DFT results

formula, space group, case, theory, result
YPt2Pd, P4/mmm, "aluminum at the platinum position, 1 of 16 replaced", r2SCAN meta-GGA, DOS near EF (about ±0.4 eV) 0.426 states/eV per atom
RhCuAl2, Fm-3m, "tin at the aluminum position, 1 of 16 replaced", r2SCAN meta-GGA, DOS near EF (about ±0.4 eV) 0.353 states/eV per atom
Pd9CuSn2, P4/mmm, "nickel at the palladium position (site 1 of 4), 1 of 18 replaced", r2SCAN meta-GGA, DOS near EF (about ±0.4 eV) 0.674 states/eV per atom; spin polarization around the Fermi energy -14.88 %; total magnetic moment per cell 1.992 Bohr magnetons; largest single-site spin moment (m_max) 1.095 Bohr magnetons
Fe2CoPtNi8, P2/m, "zinc at the iron position, 1 of 4 replaced", DFT (PBEsol), DOS near EF (about ±0.4 eV) 1.117 states/eV per atom; spin polarization around the Fermi energy -47.99 %; total magnetic moment per cell 21.12 Bohr magnetons; largest single-site spin moment (m_max) 2.780 Bohr magnetons
Zr4CoPd, P4/mcc, "neutral Zr-on-Pd antisite, 24-atom cell", HSE06 hybrid DFT, DOS near EF (about ±0.4 eV) 0.885 states/eV per atom
CeNi4B, P6/mmm, -, DFT (PBEsol), DOS near EF (about ±0.4 eV) 1.274 states/eV per atom
La2Ir4AlSn3, P-4m2, "neutral hydrogen interstitial, calculated in a cell of 30 atoms", HSE12, DOS near EF (about ±0.4 eV) 0.425 states/eV per atom
rock salt ScS, Fm-3m, "manganese at the scandium position, 1 of 16 replaced", optB88-vdW, DOS near EF (about ±0.4 eV) 0.555 states/eV per atom; spin polarization around the Fermi energy -7.99 %; total magnetic moment per cell 4.239 Bohr magnetons; largest single-site spin moment (m_max) 3.930 Bohr magnetons
Ti2WTa2C5, R3m, "neutral C vacancy (next to 3 Ti and 3 W), 40-atom cell", DFT (PBEsol), DOS near EF (about ±0.4 eV) 0.332 states/eV per atom
Au2In, I4/mmm, "nickel at the gold position, 1 of 18 replaced", optPBE-vdW, DOS near EF (about ±0.4 eV) 0.369 states/eV per atom
Ta2Sn2S7Se, P3m1, "neutral S-on-Sn antisite (site 2 of 2), 48-atom cell", DFT-LDA, DOS near EF (about ±0.4 eV) 0.311 states/eV per atom
BaNbNiAs2, I-4m2, "Sb substituting for As, 1 in 10", optPBE-vdW, DOS near EF (about ±0.4 eV) 0.720 states/eV per atom